First-principles data

Within HSE06-D3(BJ)//r²SCAN+rVV10, a neutral Sn atom on Si's site in clean silicon(001)-2×1 with its top two layers of germanium (2.36 nm² cell) (remark: r2SCAN+rVV10 missed its lab check; includes a rearrangement of the surface) is found to have a third-layer segregation energy under a dimer row, referenced to the ninth layer, negative if favourable of -0.19 eV.